Task: estimate the r²SCAN+rVV10 result for polar o-HfO2 with 6.25% of the cations replaced by Al and 1.56% of the O sites left vacant as compensation (biaxially strained (0%) (001) film, one Hf30Al2O63 special quasi-random supercell, monodomain state, direction 1 the long axis and direction 3 the polar axis, with P measured from fluorite) (remark: not checked against measurements).
Answer: piezoelectric strain coefficient d33,f of a clamped thin film, normal to the film plane -3.88 pm/V

Q: What does DFT (PBEsol) give for polar o-Hf0.5Zr0.5O2 with 3.12% of the cations replaced by Sr and 1.56% of the O sites left vacant as compensation (biaxially strained (+1%) (001) film, one Zr16Hf15SrO63 special quasi-random supercell, monodomain state, direction 1 the long axis and direction 3 the polar axis, with P measured from fluorite) (remark: not checked against measurements)?
A: The piezoelectric strain coefficient d33,f of a clamped thin film, normal to the film plane is -4.87 pm/V.